Computed values

Within GGA-PBEsol, Li₅CuS₃ in No. 156 is found to have a PBEsol temperature derivative of pressure at constant volume and 300 K of 3.58 MPa/K. YAlTeO6 in P312 was studied in GGA-PBEsol, where its PBEsol temperature derivative of pressure at constant volume and 300 K equals 2.31 MPa/K. ScPtGe in No. 62 was studied in GGA-PBEsol, where its PBEsol temperature derivative of pressure at constant volume and 300 K equals 3.72 MPa/K. Cu2TiGa in Fm-3m was studied in GGA-PBEsol, where its PBEsol temperature derivative of pressure at constant volume and 300 K equals 5.92 MPa/K.